We ran HISS on the (101) surface plane of tetragonal ordered Hf0.8Zr0.2Co (P4/mmm, tetragonal) (t_film = 9.2 Å) and found that its electronic DOS in a window of about ±0.2 eV centered on the Fermi energy is 0.298 states/eV per atom, its spin polarization near EF is 45.28 % and its maximum local spin moment is 1.773 Bohr magnetons. Experiment gives YMn2Si2 (I4/mmm) an ordered moment of 2.4 μB (for Mn). When YMn2Si2 (I4/mmm) is calculated with GGA-PBEsol, the electronic DOS in a window of about ±0.2 eV centered on the Fermi energy is 0.533 states/eV per atom, the spin polarization near EF is -7.78 % and the maximum local spin moment is 1.761 Bohr magnetons. When the (110) surface plane of cubic Rh2ZnGe (Fm-3m, cubic) (t_film = 10.6 Å) is calculated with optB88-vdW, the electronic DOS in a window of about ±0.2 eV centered on the Fermi energy is 0.388 states/eV per atom. When tetragonal CaRuBN (P4/nmm, tetragonal) is calculated with optB86b-vdW, the electronic DOS in a window of about ±0.2 eV centered on the Fermi energy is 0.515 states/eV per atom. We ran v2-sregTM on cubic YScIrNi (F-43m, cubic) and found that its electronic DOS in a window of about ±0.2 eV centered on the Fermi energy is 0.549 states/eV per atom and its mean magnitude of the group velocity on the Fermi surface is 5.733 10⁵ m/s. We ran r2SCAN+SOC on the (100) surface of PdAuAgIn (I-4m2) (8.3 Å film) and found that its electronic DOS in a window of about ±0.2 eV centered on the Fermi energy is 0.369 states/eV per atom. When the (10-10) surface plane of hexagonal MgYPd (P-62m, hexagonal) (t_film = 19.2 Å) is calculated with r²SCAN, the electronic DOS in a window of about ±0.2 eV centered on the Fermi energy is 0.790 states/eV per atom. We ran HSE on the (10-10) surface plane of trigonal Ti2Ru3Ga (P-3m1, trigonal) (t_film = 3.7 Å) (remark: doubtful) and found that its electronic DOS in a window of about ±0.2 eV centered on the Fermi energy is 0.542 states/eV per atom. When the (10-10) surface plane of trigonal Mg3RhPt2 (P-3m1, trigonal) (t_film = 3.8 Å) is calculated with GGA-PBEsol (remark: doubtful), the electronic DOS in a window of about ±0.2 eV centered on the Fermi energy is 0.812 states/eV per atom. When the (10-11) surface plane of hexagonal Ca5Pb3 (P63/mcm, hexagonal) (t_film = 13.0 Å) is calculated with GGA-PBEsol, the electronic DOS in a window of about ±0.2 eV centered on the Fermi energy is 0.467 states/eV per atom. We ran GGA-PBEsol on a (110) film of TaNi2Al (about 13 Å thick, with Pt for the outermost Ni) and found that its electronic DOS in a window of about ±0.2 eV centered on the Fermi energy is 0.554 states/eV per atom. We ran r2SCAN+SOC on the (110) surface of Rh5Zn4Si (P4/mmm) (8.3 Å film) and found that its electronic DOS in a window of about ±0.2 eV centered on the Fermi energy is 0.511 states/eV per atom. When the (110) surface plane of tetragonal ordered Zr2.5Ti0.5Zn2 (P4/mmm, tetragonal) (t_film = 9.2 Å) is calculated with r²SCAN, the electronic DOS in a window of about ±0.2 eV centered on the Fermi energy is 0.845 states/eV per atom. We ran GGA-PBEsol on Pt2Ag3 (P42/m) and found that its electronic DOS in a window of about ±0.2 eV centered on the Fermi energy is 0.512 states/eV per atom, its Hill shear modulus is 52.54 GPa, its aggregate Young's modulus Y (VRH) is 142.8 GPa, its c11 is 227.3 GPa, its c12 is 131.9 GPa and its c13 is 148.3 GPa. When tetragonal TiNb2Ru3 (P4/mmm, tetragonal) is calculated with HSE, the electronic DOS in a window of about ±0.2 eV centered on the Fermi energy is 0.804 states/eV per atom. When tetragonal TiPtAu (I4mm, tetragonal) is calculated with TASK, the electronic DOS in a window of about ±0.2 eV centered on the Fermi energy is 0.399 states/eV per atom and the mean magnitude of the group velocity on the Fermi surface is 4.811 10⁵ m/s. We ran HSE on a (100)-cut slab of YTi2Ir2 (~8 Å thick, indexed on the ordered crystal's axes) and found that its electronic DOS in a window of about ±0.2 eV centered on the Fermi energy is 0.842 states/eV per atom. We ran LDA on the (010) surface plane of orthorhombic Sr2IrAuIn4 (Amm2, orthorhombic) (t_film = 11.2 Å) and found that its electronic DOS in a window of about ±0.2 eV centered on the Fermi energy is 0.651 states/eV per atom. We ran r²SCAN on tetragonal Ti4Ru5Ge (P4/mmm, tetragonal) (remark: doubtful) and found that its electronic DOS in a window of about ±0.2 eV centered on the Fermi energy is 0.196 states/eV per atom. When the (010) surface of RbO2F2 (C2/m) (6.6 Å film) is calculated with GGA-PBEsol, the electronic DOS in a window of about ±0.2 eV centered on the Fermi energy is 0.374 states/eV per atom. When tetragonal SrZrPt2 (P4/mmm, tetragonal) is calculated with HISS, the electronic DOS in a window of about ±0.2 eV centered on the Fermi energy is 0.490 states/eV per atom and the mean magnitude of the group velocity on the Fermi surface is 5.477 10⁵ m/s. When a (100)-cut slab of FeIr2Pt (about 8 Å thick, with cobalt in place of the outermost iron) is calculated with HSE, the electronic DOS in a window of about ±0.2 eV centered on the Fermi energy is 0.494 states/eV per atom, the spin polarization near EF is -3.05 % and the maximum local spin moment is 3.637 Bohr magnetons. We ran MGGAC on the (110) surface of Nb2WMo (F-43m) (4.5 Å film) (remark: doubtful) and found that its electronic DOS in a window of about ±0.2 eV centered on the Fermi energy is 0.858 states/eV per atom. When the (010) surface plane of orthorhombic La2Cu2O5 (Pbam, orthorhombic) (t_film = 10.4 Å) is calculated with r2SCAN+D3(BJ), the electronic DOS in a window of about ±0.2 eV centered on the Fermi energy is 0.302 states/eV per atom. When the (10-10) surface plane of hexagonal HfAu2Al (P63/mmc, hexagonal) (t_film = 7.6 Å) is calculated with WC (remark: doubtful), the electronic DOS in a window of about ±0.2 eV centered on the Fermi energy is 0.550 states/eV per atom. We ran HSE on the (100) surface plane of tetragonal LaIrSn3 (I4mm, tetragonal) (t_film = 9.5 Å) (remark: doubtful) and found that its electronic DOS in a window of about ±0.2 eV centered on the Fermi energy is 0.388 states/eV per atom. When the (100) surface plane of tetragonal BaRhPtIn2 (P4/nmm, tetragonal) (t_film = 7.0 Å) is calculated with HISS+SOC, the electronic DOS in a window of about ±0.2 eV centered on the Fermi energy is 0.350 states/eV per atom. We ran MS1 on the (10-10) surface of Mg3Ir2RhGa3 (P-62m) (6.3 Å film) and found that its electronic DOS in a window of about ±0.2 eV centered on the Fermi energy is 0.414 states/eV per atom. When rhombohedral Sc2SiSe (R-3m, rhombohedral) is calculated with r2SCAN+SOC, the electronic DOS in a window of about ±0.2 eV centered on the Fermi energy is 0.186 states/eV per atom and the mean magnitude of the group velocity on the Fermi surface is 5.514 10⁵ m/s. We ran r²SCAN on the (100) surface plane of tetragonal TaVGe (P4/nmm, tetragonal) (t_film = 5.4 Å) and found that its electronic DOS in a window of about ±0.2 eV centered on the Fermi energy is 0.736 states/eV per atom. When a (100)-cut slab of CaAu2Si2 (about 11 Å thick, with nickel in place of the outermost gold) is calculated with r²SCAN, the electronic DOS in a window of about ±0.2 eV centered on the Fermi energy is 0.462 states/eV per atom. When the (100) surface plane of orthorhombic Co3NiSiGe (Pmn21, orthorhombic) (t_film = 3.7 Å) is calculated with HSE, the electronic DOS in a window of about ±0.2 eV centered on the Fermi energy is 0.197 states/eV per atom, the spin polarization near EF is 25.15 % and the maximum local spin moment is 1.816 Bohr magnetons.